Computed values

formula & space group & theory & result \\
\hline
Ca$_{10}$NiCr$_{9}$O$_{36}$(O$_{2}$)$_{2}$ & F222 & r2SCAN+U & E$_{f}$ -2.28 eV/atom \\
RbRuF$_{4}$ & Amm2 & DFT-HSE06 & calculated bandgap 2.28 eV \\
Gd3CuO6 & P-1 & DFT-HSE06 & site magnetic moment (max.) 6.87 μB; μ_0M_s 0.00 T; energy by which FM order is favored over the best competing order -2 meV per magnetic atom \\
Cu3ScAl2O6 & P63/mcm & DFT-r2SCAN & volume 10.8 Å³/atom \\